crystal & symmetry & system & functional & remark & result & experimental value \\
\hline
Cs2AgTaSe4 & Fddd & - & DD-RSH-CAM with spin-orbit coupling & - & calculated energy band gap 4.00 eV & - \\
La2Pt4B & P2_1/m & - & DFT-PBEsol & - & E_form -0.92 eV per atom & - \\
AgZn3InS5 & P1 & - & G0W0@r²SCAN (with r²SCAN's spin-orbit coupling added) & - & smallest direct bandgap in single-shot GW (G₀W₀) with spin–orbit effects 2.60 eV; calculated minimum direct gap minus fundamental gap from G0W0 with spin-orbit coupling 0.00 eV & - \\
La2ZnFeO6 & C2/m & - & DFT-r2SCAN & - & atomic volume 12.0 Å³/atom & - \\
Cu8Ga7RhO16 & P1 & - & DFT-r2SCAN & - & atomic volume 11.8 Å³/atom & - \\
L12 LuPt3 & Pm-3m & (111) surface & DFT-r2SCAN & - & surface energy 1.85 J m⁻² & - \\
MoAl31Sb8As24 & Cm & - & r²SCAN+rVV10 & - & density ρ 3.96 g/cm3; decomposition energy (negative if stable) 74 meV per atom; energy of cohesion 3.84 eV per atom & - \\
HgCd3Se4 & P-43m & - & a search for surface states (r²SCAN+rVV10) & may differ on a face or cut of like energy & calculated extent of unoccupied surface states into the band gap 0.00 eV; calculated intrusion of filled surface bands into the bulk gap 0.00 eV; calculated energy range of the band gap covered by surface states 0.00 eV & - \\
Mg24Zn7MoTe32 & P-42m & - & r²SCAN+rVV10 & - & E_form -0.84 eV per atom & - \\
Ti5Ir & Cmmm & - & DFT-r2SCAN & - & net magnetic moment μ 0.00 μB per atom & - \\
La2NiO4 & Cmce & point defect Fe_i & r²SCAN+U & with the framework broken & interstitial iron binding energy -3.37 eV & - \\
calcite-type indium(III) borate & - & (10-14) surface & band alignment (HSE06, as a correction to r²SCAN) & - & electron barrier height Φe from cubic SiC calculated with HSE06 0.59 eV; HSE06 VBO for holes coming from cubic SiC 1.89 eV; HSE06 limiting barrier height for carriers from cubic SiC at the most stable facet 0.59 eV & - \\
Y2Ni12Ge7 & P-6 & no spin & r²SCAN+rVV10 & - & atomic volume 13.3 Å³/atom & - \\
K3BiCd2O6 & C2/m & - & DFT-r2SCAN & - & net magnetic moment μ 0.00 μB per atom & - \\
calcite-type chromium orthoborate & - & - & DFT-r2SCAN & - & net magnetic moment μ 0.00 μB per atom & - \\
Hg11Cd12CoO24 & C2/m & - & DFT-HSE06 & - & calculated energy band gap 1.98 eV & - \\
LaCu4Si2 & Cmmm & (041) surface & DFT-r2SCAN & - & Ead (intact N2, r2SCAN) -0.27 eV & - \\
NaInSe2 & R-3m & (10-14) surface & r²SCAN+rVV10 & - & ionization potential (IP) 5.43 eV & - \\
Cu24NiSn4W3S32 & I-42m & - & DFT-r2SCAN & - & net magnetic moment μ 0.01 μB per atom & - \\
Mg3Au2Hg & P4/mmm & (001) surface & DFT-r2SCAN & - & workfunction 4.13 eV & - \\
LiCrGeO4 & Imma & - & r²SCAN+U+rVV10 & - & density ρ 4.72 g/cm3; decomposition energy (negative if stable) -24 meV per atom & LiCrGeO4 (spinel, Fd-3m): density = 4.72 g/cm³ (X-ray density) \\
BiGa15Te8Se32 & I-4 & (110) surface & DFT-r2SCAN & - & surface energy 0.22 J m⁻² & - \\
Zn(C4H6N2)(HPO3) & P2_12_12_1 & - & DFT-HSE06 & - & calculated direct band gap 6.04 eV & - \\
Ta5Mo3 & P4/mmm & - & RPBE & - & ΔE_CO* (RPBE) -1.902 eV & - \\